First-principles data

Q: What does ωB97M-V/SMD//B3LYP-D4 give for the intermediate in the aqueous cleavage of the Ge-Si bond of GeH2-Si on an edge of a ten-atom cage cut from silicon and capped with H, as on a (100) face, with Si elsewhere (a cluster model of SiGe) by F⁻ (3 further explicit waters, etchant at 1 mol/L, direct path with no adduct; at this point: with the bond broken and a new group on the center)?
A: The intrinsic atomic orbital charge on the central Ge is 0.70 e and the intrinsic atomic orbital charge on the leaving Si is -0.40 e.

Q: What does ωB97M-V/SMD//B3LYP-D4 give for the intermediate along the hydrolytic pathway breaking the Ge-Si bond of Ge(SiH3)3-SiH3 (cluster model for SiGe) by water, aided by NH3, in aqueous medium (3 further explicit waters, etchant at 1 mol/L, direct path with no adduct; at this point: with the bond broken and a new group on the center)?
A: The intrinsic atomic orbital charge on the central Ge is 0.29 e, the intrinsic atomic orbital charge on the leaving Si is -0.26 e and the Ge-O Wiberg bond order (new bond) is 0.71.

Task: estimate the ωB97M-V/SMD//B3LYP-D4 result for the third transition state in the aqueous cleavage of the Ge-Ge bond of Ge(GeH3)(OH)2-GeH3 (a cluster model of germanium) by OH⁻ (4 further explicit waters, etchant at 1 mol/L, associative path; at this point: H transfer).
Answer: intrinsic atomic orbital charge on the central Ge 1.31 e and intrinsic atomic orbital charge on the leaving Ge -0.08 e